DFT results

Formula; System; Functional; Isotropic ¹⁴N hfcc [MHz]; Dipolar hyperfine coupling T of ¹⁴N (A∥ = A_iso + 2T) [MHz]; CQ(¹⁴N) [MHz]; Voronoi atomic spin population ρ [electrons]
w-AlN; Zn-vacancy pair (Zn_Al–v_Al), charge -1, spin 3/2, about Cs symmetry, nucleus: N with 2 Al at 1.83 to 1.84 Å and 1 Zn at 1.97 Å, with the most spin; PBEsol on HSE06 geometries; 7.80; 9.87; 4.21; 0.703